Simulation summary

r2SCAN+rVV10 run on Ca3AgSn3Bi2 (space group P-62m) finished: volume = 28 Å³/atom
r2SCAN+rVV10 run on Ba6Ge2ON (space group Fm-3m) finished: volume = 31 Å³/atom
r²SCAN run on Sr2LaPuO6 (space group P21/c) finished: volume = 16 Å³/atom
r²SCAN run on La2AgAlS5 (space group Cmc21) finished: volume = 22 Å³/atom
r2SCAN+rVV10 run on PdI4Br (space group Amm2) finished: volume = 34 Å³/atom
r2SCAN+U+rVV10 run on Sr2PbMnBr8 (space group P2/m) finished: volume = 34 Å³/atom
r²SCAN run on La12Co6Au (space group Im-3) finished: volume = 27 Å³/atom
r2SCAN+rVV10 run on C13H14N2O6S (space group P-1) finished: volume = 9 Å³/atom